Computed values

| formula | symmetry | case | method | remark | result |
|---|---|---|---|---|---|
| YAl3N4 | Cm, #8 | manganese-on-aluminum substitution, an ordered alloy, on the 2a site with 4 N neighbours at a mean 1.95 Å, with the pure elements as reservoirs | HSE06 | a hybrid suits this metal reservoir poorly; not checked against measurements | formation energy for EF in the middle of the band gap 1.94 eV; equilibrium charge state for a mid-gap Fermi level -1 e; formation energy in the +3 charge state with the Fermi level at the valence band maximum 0.30 eV; formation energy in the +1 charge state with the Fermi level at the valence band maximum 1.23 eV; formation energy in the 0 charge state with the Fermi level at the valence band maximum 2.08 eV; formation energy in the -1 charge state with the Fermi level at the valence band maximum 3.81 eV |
| InAl3As4 | P-43m | Ti on In's site, an ordered alloy, with the pure elements as reservoirs | r2SCAN with HSE06 band edges | not checked against measurements | formation energy for EF in the middle of the band gap 0.30 eV; equilibrium charge state for a mid-gap Fermi level 0.00 e |
| trigonal yttrium oxyfluoride | - | interstitial lithium atom, with the pure elements as reservoirs | r2SCAN with HSE06 band edges | a lower state may be missing; not checked against measurements | formation energy for EF in the middle of the band gap -0.50 eV; equilibrium charge state for a mid-gap Fermi level 1 e |
| HfZrO4 | P-1 | interstitial Si, an ordered alloy, with the pure elements as reservoirs | HSE06 | a lower state may be missing; not checked against measurements | formation energy for EF in the middle of the band gap 0.24 eV |
| magnesium aluminate spinel | Fd-3m, #227 | vanadium-on-aluminum substitution, with the pure elements as reservoirs | r2SCAN with HSE06 band edges | not checked against measurements | formation energy for EF in the middle of the band gap 1.96 eV; equilibrium charge state for a mid-gap Fermi level 0.00 e |
| Mg3CdTe4 | P-43m, #215 | titanium-on-magnesium substitution, an ordered alloy, with the pure elements as reservoirs | r2SCAN+rVV10 with HSE06 band edges | not checked against measurements | formation energy for EF in the middle of the band gap 1.32 eV; equilibrium charge state for a mid-gap Fermi level 0.00 e |
| ferroelectric lithium tantalate | R3c, #161 | erbium-on-tantalum substitution, with the pure elements as reservoirs | rev-vdW-DF2 with HSE06 band edges | the guest's 4f shell is frozen; not checked against measurements | formation energy for EF in the middle of the band gap 1.61 eV; equilibrium charge state for a mid-gap Fermi level -2 e |
| rhombohedral BaTiO3 | R3m | Mn on Ba's site, with the pure elements as reservoirs | HSE06 | a hybrid suits this metal reservoir poorly; not checked against measurements | formation energy for EF in the middle of the band gap 3.09 eV; equilibrium charge state for a mid-gap Fermi level 1 e; formation energy in the +1 charge state with the Fermi level at the valence band maximum 1.01 eV; formation energy in the 0 charge state with the Fermi level at the valence band maximum 3.45 eV; formation energy in the -1 charge state with the Fermi level at the valence band maximum 7.15 eV |
| ordered inverse spinel zinc orthostannate | P4122, #91 | phosphorus-on-tin substitution, with the pure elements as reservoirs | r2SCAN with HSE06 band edges | not checked against measurements | formation energy for EF in the middle of the band gap -0.85 eV; equilibrium charge state for a mid-gap Fermi level 1 e |
| Ga7AlAs8 | F-43m, #216 | carbon-on-aluminum substitution, an ordered alloy, with the pure elements as reservoirs | rev-vdW-DF2 with HSE06 band edges | not checked against measurements | formation energy for EF in the middle of the band gap 4.57 eV; equilibrium charge state for a mid-gap Fermi level 1 e |
| cubic lanthanum oxide | - | hydrogen-on-oxygen substitution, with the pure elements as reservoirs | r2SCAN with HSE06 band edges | not checked against measurements | formation energy for EF in the middle of the band gap 3.70 eV; equilibrium charge state for a mid-gap Fermi level 1 e |
| PZT 50/50 | R3m, #160 | vanadium-on-lead substitution, on the 3a site with 9 O neighbours at a mean 2.77 Å, with the pure elements as reservoirs | HSE06 | a hybrid suits this metal reservoir poorly; not checked against measurements | formation energy for EF in the middle of the band gap -2.05 eV; equilibrium charge state for a mid-gap Fermi level 1 e; formation energy in the +3 charge state with the Fermi level at the valence band maximum -7.69 eV; formation energy in the +1 charge state with the Fermi level at the valence band maximum -4.01 eV; formation energy in the 0 charge state with the Fermi level at the valence band maximum -1.56 eV; formation energy in the -1 charge state with the Fermi level at the valence band maximum 1.58 eV |
| luzonite-type Ga3AlAs4 | - | scandium-on-gallium substitution, an ordered alloy, with the pure elements as reservoirs | rev-vdW-DF2 with HSE06 band edges | not checked against measurements | formation energy for EF in the middle of the band gap -0.46 eV; equilibrium charge state for a mid-gap Fermi level 0.00 e |
| In3AlAs4 | P-43m | Re on In's site, an ordered alloy, with the pure elements as reservoirs | rev-vdW-DF2 with HSE06 band edges | not checked against measurements | formation energy for EF in the middle of the band gap 2.97 eV; equilibrium charge state for a mid-gap Fermi level 1 e |
| orthorhombic lead zirconate | - | germanium-on-zirconium substitution, with the pure elements as reservoirs | HSE06 | a hybrid suits this metal reservoir poorly; not checked against measurements | formation energy for EF in the middle of the band gap 6.12 eV; equilibrium charge state for a mid-gap Fermi level 0.00 e; formation energy in the +4 charge state with the Fermi level at the valence band maximum 4.46 eV; formation energy in the +3 charge state with the Fermi level at the valence band maximum 4.69 eV; formation energy in the 0 charge state with the Fermi level at the valence band maximum 6.12 eV; formation energy in the -2 charge state with the Fermi level at the valence band maximum 12.57 eV |
| alpha-MoO3 | Pnma | B on Mo's site, with the pure elements as reservoirs | HSE06 | a hybrid suits this metal reservoir poorly; not checked against measurements | formation energy for EF in the middle of the band gap 3.24 eV; equilibrium charge state for a mid-gap Fermi level 1 e; formation energy in the +2 charge state with the Fermi level at the valence band maximum 0.87 eV; formation energy in the +1 charge state with the Fermi level at the valence band maximum 1.48 eV; formation energy in the 0 charge state with the Fermi level at the valence band maximum 3.76 eV; formation energy in the -1 charge state with the Fermi level at the valence band maximum 6.54 eV |